According to r²SCAN+rVV10, Ag$_2$PbO$_2$ (space group C2/c, no. 15) has a calculated density of 8.86 g/cm³, a formation energy with respect to competing phases of 1 meV/atom and a cohesive energy E$_c$ of 3.67 eV atom⁻¹.